{"compound": "interface between SiO2 and Si(110)", "system": "Si dangling bond (backed by three Si, a centre of the Pb family) near the interface, 0.9 Å into the Si from interface 1, total charge 0, reaction: Si• + HCl → Si-Cl + H", "method": "LC-ωPBE", "remark": "one path at one site in one model; the released atom ends up bonded, not free; not checked against measurements", "Ea,fwd [eV]": 0.37, "back-reaction barrier, Eb,rev [eV]": 1.42, "reaction energy, ΔE [eV]": -1.04}
{"compound": "threefold-coordinated Ge atom with one dangling bond and three Ge neighbours, near the interface between GeO2 and Ge(001)", "system": "1.5 Å into the Ge from interface 2, total charge 0, reaction: Ge-H → bare Ge + H in a nearby bond", "method": "HISS", "remark": "one path at one site in one model; may include a change elsewhere in the stack; more than one step, with one saddle converged; not checked against measurements", "Ea,fwd [eV]": 2.04}
{"compound": "Si dangling bond (two O neighbors and one Si neighbor) near the interface between SiO2 and Si0.75Ge0.25(110) pseudomorphically strained to Si", "system": "1.4 Å into the amorphous SiO2 from interface 1, total charge 0, reaction: Si• + NH3 → Si-NH2 + H", "method": "HISS", "remark": "one path at one site in one model; the released atom ends up bonded, not free; an end point may not be fully relaxed; more than one step, with one saddle converged; not checked against measurements", "Ea,fwd [eV]": 0.19}
{"compound": "a Si dangling bond (backed by three C) near the interface of nitrided SiO2 on the polar faces of 4H-SiC", "system": "0.7 Å into the 4H-SiC from interface 1, the Si face, (0001), of 4H-SiC against nitrided SiO2, total charge 0, reaction: Si• + H2 → Si-H + H", "method": "r2SCAN+rVV10", "remark": "one path at one site in one model; a doubtful saddle; no saddle lies above both ends; the same calculation in HSE06 missed its lab check", "Ea,fwd [eV]": 0.59}
{"compound": "an O vacancy near the interface of amorphous SiO2 on amorphous InGaZnO4 (model 2)", "system": "1.8 Å into the amorphous SiO2 from interface 2, total charge +2, reaction: H in the O vacancy + H on a nearby anion → the vacancy + H2", "method": "HISS", "remark": "one path at one site in one model; not checked against measurements", "Ea,fwd [eV]": 1.76, "back-reaction barrier, Eb,rev [eV]": 1.11, "reaction energy, ΔE [eV]": 0.65}
{"compound": "Si4O5N2 on Si(001)", "system": "Si dangling bond (backed by three Si, a centre of the Pb family) near the interface, 0.9 Å into the Si from interface 1, total charge -1, reaction: Si-H + H in a bond of the channel → bare Si + H2", "method": "r²SCAN", "remark": "one path at one site in one model; the bonds that change differ from those named; the same calculation in HSE06 missed its lab check", "Ea,fwd [eV]": 0.64, "back-reaction barrier, Eb,rev [eV]": 0.22, "reaction energy, ΔE [eV]": 0.42}
{"compound": "O vacancy near the interface in HfO2/SiO2/Si(110)", "system": "1.2 Å into the amorphous SiO2 from interface 1, the upper (110) face of Si against SiO2, total charge 0, reaction: Si-Si + H2 → Si-H + H-Si", "method": "RPBE", "remark": "one path at one site in one model; not checked against measurements", "Ea,fwd [eV]": 1.32, "back-reaction barrier, Eb,rev [eV]": 2.25, "reaction energy, ΔE [eV]": -0.93}